| Formula | Method | Remark | Enthalpy of dissociation at 298 K [kJ/mol] | Gibbs free energy of reaction at 298 K and 1 bar [kJ/mol] | Gibbs free energy of reaction at 500 K and 1 bar [kJ/mol] | Gibbs free energy of reaction at 700 K and 1 bar [kJ/mol] |
|---|---|---|---|---|---|---|
| gas-phase reaction [La(SH)3]2 → 2 La(SH)3 | ωB97M-V//PBE0-D3(BJ) | not checked against measurements | 273.4 | 214 | 172 | 130 |